First-principles data

1. Li3In (Pm-3m): SevenNet-0 (machine-learned potential) modulus of rigidity (Hill average) 8.24 GPa, VRH-averaged elastic modulus E 22.16 GPa, C11 26.94 GPa, C12 22.26 GPa, C44 17.76 GPa, polycrystalline Poisson's ratio ν (Hill average) 0.345
2. Ta3Al5 (P4/mmm): PET-OMAD-S (machine-learned potential) modulus of rigidity (Hill average) 74.33 GPa, VRH-averaged elastic modulus E 189.1 GPa, C11 192.8 GPa, C12 130.2 GPa, C13 90.09 GPa, C33 238.7 GPa
3. AgSn2 (Fm-3m): DFT-PBE modulus of rigidity (Hill average) 2.81 GPa, VRH-averaged elastic modulus E 8.28 GPa, C11 70.50 GPa, C12 47.31 GPa, C44 0.44 GPa
4. PbGe3 (Cm): MACE-MPA-0 (machine-learned potential) modulus of rigidity (Hill average) 16.24 GPa, VRH-averaged elastic modulus E 43.86 GPa, polycrystalline Poisson's ratio ν (Hill average) 0.350, polycrystalline longitudinal elastic wave velocity v_l 3.312 km/s, polycrystalline shear wave velocity 1.590 km/s, Debye temperature from elastic constants 176.4 K
5. YLaSi2O7 (C2): MACE-MPA-0 (machine-learned potential) modulus of rigidity (Hill average) 46.72 GPa, VRH-averaged elastic modulus E 124.1 GPa, polycrystalline Poisson's ratio ν (Hill average) 0.329, polycrystalline longitudinal elastic wave velocity v_l 6.568 km/s, polycrystalline shear wave velocity 3.319 km/s, Debye temperature from elastic constants 458.6 K
6. Ni2CuInSb (P3m1): MACE-MPA-0 (machine-learned potential) modulus of rigidity (Hill average) 45.27 GPa, VRH-averaged elastic modulus E 118.6 GPa, C11 170.8 GPa, C12 92.89 GPa, C13 51.88 GPa, C33 199.7 GPa
7. Li2SnF6 (P-31m): DFT-PBE modulus of rigidity (Hill average) 32.97 GPa, VRH-averaged elastic modulus E 82.36 GPa, C11 91.25 GPa, C12 28.02 GPa, C13 37.25 GPa
8. ordered GaTe0.5Se0.5 (P-3m1): PBE+D3(BJ) modulus of rigidity (Hill average) 17.52 GPa, VRH-averaged elastic modulus E 43.54 GPa, C11 79.28 GPa, C12 21.30 GPa, C13 10.38 GPa